| crystal | symmetry | system | method | remark | result |
|---|---|---|---|---|---|
| S2Sn | Fd-3m, No. 227 | - | DFT (PBEsol) | - | lattice constant a 10.35 Å |
| HfNbO8Ta2 | Imm2, No. 44 | - | DFT (PBE) | - | lattice constant a 6.860 Å; lattice constant b 6.978 Å; lattice constant c 6.126 Å; density 8.622 g/cm³; mean distance to the nearest neighbour 2.028 Å; shortest distance between two atoms 1.972 Å |
| CaF8Zn3 | Pm-3m, No. 221 | - | DFT (LDA) | doubtful: it includes the strain energy of another functional's geometry | energy of mixing from CaF2 and ZnF2 in the Fm-3m structure 31.38 meV/atom |
| TaMoSe4 | P-6m2 | As substituting for Se (next to 3 Mo), 1 in 16 | optB88-vdW | doubtful: it includes the strain energy of another functional's geometry | substitution energy 1.4 eV |
| YCl | R-3m | sheet, 2 layers | rev-vdW-DF2 | - | cleavage energy 0.2 J/m² |
| (010) BC5Li surface | Amm2, No. 38 | d_slab = 3.8 Å | RPBE | doubtful: it includes the strain energy of another functional's geometry | surface energy 3.3 J/m² |
| (110) AgAl3Cu2 surface | P2/m, No. 10 | d_slab = 9.5 Å | DFT (r2SCAN) | - | mean distance to the nearest neighbour 2.455 Å; distance between the film's outermost nuclei 7.646 Å; shortest distance between two atoms 2.414 Å |
| Ga4Li2PtRh | R-3m, No. 166 | In substituting for Ga (14-fold site), in-plane biaxial strain of +2%, (0001) orientation (pseudocubic {111}), 1-in-16 substitution | DFT (PBE) | - | lattice constant a 4.428 Å; lattice constant c 21.19 Å; mean distance from the doped site to its 14 nearest neighbours 2.914 Å; change in volume per atom 0.738 % |